Calculated properties

Crystal  Case  Functional  Remark  Result
Ir(111) surface with a (2×2) overlayer of O in fcc hollows at 0.25 ML coverage  band of the bend of CH bonded to two C and Ru (mixed with the C-C stretch of CH bonded to two C and Ru; the 4th highest in wavenumber of 6 such; 2 modes per cell) at the reacting site after the step RuCp2 → Ru(C5H5)* + C5H5*, lateral cell size 1.0 nm²  r2SCAN+rVV10  such values missed their lab check in r2SCAN+rVV10; the product may have lower forms  intensity-weighted band center in the harmonic approximation 1014 cm^-1; vibrational wavenumber in the harmonic approximation with hydrogen exchanged for deuterium 777 cm^-1
wurtzite ZnS with Ca on 33.3% of the cation sites  stress-free, one quasi-random Zn32Ca16S48 cell, single domain  r2SCAN  not checked against measurements  effective d33,f of a film clamped by its substrate, along c 16.36 pm/V
Al:ZrO₂ in the antipolar Pbca phase with 12.5% cation-site substitution and compensating vacancies on 3.12% of the O sublattice, dopants filling adjacent polar-phase (001) cation planes in turn  no applied stress or strain, modeled with a Zr₂₈Al₄O₆₂ cell  r2SCAN+rVV10  not checked against measurements  shortest pseudocubic lattice parameter 4.999 Å; intermediate pseudocubic lattice parameter 5.033 Å; longest pseudocubic axis 5.207 Å
bilayer of MoSiGeN4 (N-Ge-N-Mo-N-Si-N from the bottom) on MoSi2N4 in AbBcBbA AbBcBbA stacking  sites labeled bottom to top, uppercase for anions and lowercase for cations, strained to the same lattice parameter  LDA  not checked against measurements  E − E(AbBcBbA BcCaCcB) 46.35 meV per unit cell; interlayer gap Δz between the interfacial atomic planes 3.567 Å; electrostatic potential difference (vacuum above minus vacuum below) 555.2 mV
gaseous CaMe  name: methylcalcium  binary-encounter-Bethe (BEB) theory on G0W0 levels//ωB97X-D3(BJ)  not checked against measurements  total EI cross section (50 eV) 9.14 Å²; total EI cross section (70 eV) 8.65 Å²; total EI cross section (100 eV) 7.71 Å²; total EI cross section (200 eV) 5.45 Å²; total EI cross section (500 eV) 2.94 Å²; total EI cross section (1000 eV) 1.72 Å²
GaN  Mg_Ga–Ge_Ga complex, charge 0, atom: Mg with 4 N at 2.02 to 2.07 Å, part of the defect  r2SCAN  -  ground-state Bader charge of Mg 1.62 e
reaction Cu(CF3C(O)CC(CF3)O)(hfac)* → Cu(hfac)* + CF3C(O)CC(CF3)O* on Al/Cu-terminated θ-CuAl2(101)  hfac: hexafluoroacetylacetonate  rev-vdW-DF2  this method puts whole depositions too far uphill; the surface itself rearranges  reaction energy with each species adsorbed separately -1.72 eV
AlAs (F-43m) with Se on 1.56% of the As sites (3.4×10²⁰ cm⁻³)  periodic array of neutral dopants, at the undoped r2SCAN lattice, no spin-orbit coupling  r2SCAN  the same calculation in HSE06 missed its lab check  Fermi energy measured from the top of the valence band 2.016 eV; electron Drude effective mass 0.376 mₑ; Drude plasma frequency 1.12 eV